First-principles data

We ran r²SCAN on Sn₄CoSc (space group I4/mcm, no. 140) and found that its occupation n_5p per Sn atom is 2.7 and its normalized first moment of the occupied Sn 5p projected density of states about E_F is -3.39 eV.
When AlGa₂Ir₂NiTi₃ (space group Amm2, no. 38) is calculated with r²SCAN, the Ni–Al nearest-neighbor distance is 2.41 Å, the Ni–Ga nearest-neighbor distance is 2.43 Å, the Ir–Al nearest-neighbor distance is 2.61 Å and the Ti–Ir nearest-neighbor distance is 2.65 Å.